Ta2ZrHfS8 in P2/m, -3% uniaxial strain along [010] by r2SCAN+rVV10 → theoretical electronic band gap 0.00 eV
Ga3AlSb4 in Cc by DFT (PBEsol) → E − E(Cm order, 42% unlike pairs) -0.003 meV/atom
TiZrSr2O6 in P4/mmm by r2SCAN meta-GGA → lattice parameter a 4.052 Å, c lattice constant 8.036 Å, density ρ 5.164 g/cm³, mean nearest-neighbour (NN) spacing 2.143 Å
NiMnFe in Fmm2, +2% uniaxial strain along [100], other dimensions held by DFT (PBE) → mean nearest-neighbour (NN) spacing 2.495 Å, distance from iron to the closest atom in its first coordination shell 2.483 Å, d_max from Fe to its first coordination shell 2.524 Å
MgCaH4 in P2_1/m, -2.25% biaxial strain in the (010) plane by DFT (PBE) (remark: without LO-TO splitting) → ω_max(Γ) 1379 1/cm
thortveitite-type Mn2P2O7 in C2/m, -0.5% biaxial strain in the (100) plane by DFT (PBE) → maximum local spin moment 4.507 μ_B
CdMg3O4 in Pm-3m, +2% biaxial strain in the (001) plane, other dimensions held by r2SCAN meta-GGA → strain energy Es 8.570 meV/atom, mean in-plane stress σ∥ (positive = tensile) 6.649 GPa
FeSbO4 in F222, +1.6% biaxial strain in the (100) plane by r2SCAN meta-GGA → lattice parameter a 5.496 Å, lattice constant b 5.497 Å, c lattice constant 10.04 Å, density ρ 5.289 g/cm³, mean nearest-neighbour (NN) spacing 1.980 Å, distance from antimony to the closest atom in its first coordination shell 1.963 Å [lab value: unstrained FeSbO4 (rutile, P42/mnm): density = 6 g/cm³ (powder)]